alpha-AlF3 (01-12), 5-fold coordinated site, reaction Al(PMe3)* + 3 F* → Al vacancy + AlF3(PMe3)(g) at a top Al atom (originally bonded to 5 F), lateral cell area of 1.92 nm² by ωB97M-V//r²SCAN+rVV10 (remark: not checked against measurements) => ΔE_des of the etch product 6.00 eV